Computed values

At the r2SCAN meta-GGA level, HfZrSiGeO8 (No. 82) shows a calculated electronic band gap of 4.61 eV.